{"formula": "CdSnGeZnO4", "sg": "Pm, monoclinic", "xc": "PBEsol", "remark": "doubtful: the cell and its end members may not have kept one structure", "ΔE_mix vs. Pm CdSn2ZnO4 and Pm CdGe2ZnO4 [meV atom⁻¹]": 24.21}